When the neutral complex [Ni(OH)3(H2O)3] in water (octahedral, one unpaired electron) is calculated with B3LYP-D4/C-PCM with no outer waters, the shortest bond length from Ni to hydroxide is 1.854 Å, the longest bond length from Ni to hydroxide is 1.866 Å, the shortest bond length from Ni to water is 2.013 Å and the longest bond length from Ni to water is 2.194 Å.